Calculated properties

Cu6CdAl8ThO24 (100) [Pm-3] by DFT (r2SCAN) → surface energy σ 1.72 J m⁻²
PbZr2TiO8 [I-42m] by DFT (r2SCAN) → calculated minimum direct energy gap 1.71 eV
FeTiMo15S31 [P1] by DFT (r2SCAN) → ρ_calc 4.75 g/cm³, energy relative to competing phases 61 meV/atom, cohesive energy Ec 4.79 eV atom⁻¹, electronic density of states at the Fermi level N(EF) 0.09 per eV per atom
MoAuB2 [P3m1] by DFT (r2SCAN) → shear modulus G 103 GPa, tensile modulus 267 GPa
Nb5WOs2 [P-4m2], (102) surface by DFT (r2SCAN) → surface energy σ 3.03 J m⁻²
Mg3Pd13Si2 [P4/mmm], (100) surface by DFT (r2SCAN) → surface energy σ 1.57 J m⁻²
Y4Ga2O9 [P21/c], (11-1) surface by RPBE → RPBE ΔE_ads(*Cl) -0.69 eV
Ba3Ag2O4Br2 [I4/mmm] by r2SCAN+rVV10 → magnetic moment 0.00 μ_B/atom
TiGeO3 [R-3] by hybrid DFT (HSE06) → calculated minimum direct energy gap 2.54 eV, calculated band gap including spin-orbit coupling 2.07 eV
Zr8Ru2N5 [P4/mmm] by DFT (r2SCAN) → ΔEf -1.49 eV atom⁻¹
MgSc8(SH)6Se2S8 (100) [C2] by DFT (r2SCAN) → surface energy σ 0.43 J m⁻²
CaBiCoSc2I4 [R3m], (11-20) surface, no spin by r2SCAN+rVV10 → surface energy σ 0.63 J m⁻²
CuTe [P-3m1] by r2SCAN+D4 → ρ_calc 6.73 g/cm³, energy relative to competing phases 16 meV/atom, electronic density of states at the Fermi level N(EF) 0.53 per eV per atom [experiment: CuTe (orthorhombic, Pmmn): density 7.09 g/cm³ (298 K)]
Cu2CdSiSe2S2 [C2] by hybrid DFT (HSE06) → calculated VBM–CBM gap 1.88 eV
ordered Sn0.125Ge0.5Si0.375 [P-43m] by the study of doping limits (r2SCAN, against HSE06's band edges) → p-type dopability limit above the valence band edge -1.55 eV, n-type doping limit below the conduction band minimum -0.69 eV
BaTeSe [Cc] by r2SCAN+rVV10 → shear modulus G 10 GPa, tensile modulus 28 GPa
Ca3MgSb3 [R3c] by DFT (r2SCAN) → cell volume per atom 28.8 A^3/atom
beta-Ge3N4 [P63/m], (12-30) surface by DFT (r2SCAN) → ionization potential (semilocal DFT) 6.98 eV, depth of the conduction band minimum below the vacuum level in semilocal DFT 4.27 eV
TiNb2Si6 [C222] by DFT (r2SCAN) → bulk elastic modulus 173 GPa
Ta3NbSi2 [Fmm2], (001) surface by DFT (r2SCAN) → surface energy σ 2.96 J m⁻²
Sc4Ag3Zn3 (105) [P4/mmm] by DFT (r2SCAN) → workfunction 3.90 eV
ordered CsTaTe1.5S1.5 [C2] by r2SCAN+rVV10 → average surface energy of the equilibrium crystal shape 0.22 J m⁻², surface area fraction of the dominant form on the equilibrium crystal shape 17 %, flatness of the equilibrium crystal habit 1.05, elongation ratio of the Wulff shape 1.23, sphericity (Wulff construction) 0.94, E_f of a 5 nm nanoparticle -0.967 eV atom⁻¹
ordered Hf0.5Ti0.5W2 [F-43m] by DFT (r2SCAN) → magnetic moment 0.00 μ_B/atom
ordered GaTe0.5Se0.5 [R3m] by HSE06+D3 → ΔEf -0.51 eV atom⁻¹
Ga2IrO6 [Pnnm] by DFT (r2SCAN) → maximum local moment m_max 0.39 μ_B, saturation magnetization 0.00 T, absolute value of the spin polarization at EF 0.00 %, min(E_non-FM) − EFM -18 meV per magnetic atom
TiTaC2 [R-3m], point defect H(i) by DFT (r2SCAN) → change in total magnetization of the cell upon insertion of one H atom 0.00 μ_B
Ti4Pb2C3 (0001) [P-3m1] by DFT (r2SCAN) → workfunction 4.66 eV
FeCoSi2 [Fm-3m] by DFT (r2SCAN) → cell volume per atom 10.3 A^3/atom
Tl2Mg3Te4 [P-3m1] by r2SCAN+rVV10 → ρ_calc 6.26 g/cm³, energy relative to competing phases 47 meV/atom, cohesive energy Ec 2.99 eV atom⁻¹, electronic density of states at the Fermi level N(EF) 0.04 per eV per atom
Pb2Te3 [C2/c] by hybrid DFT (HSE06) → calculated minimum direct energy gap 0.83 eV, calculated band gap including spin-orbit coupling 0.41 eV
TiTaN2 (210) [P4/mmm] by DFT (r2SCAN) → workfunction 3.05 eV
FeNiSi4 [P4/mmm] by DFT (r2SCAN) → cell volume per atom 12.7 A^3/atom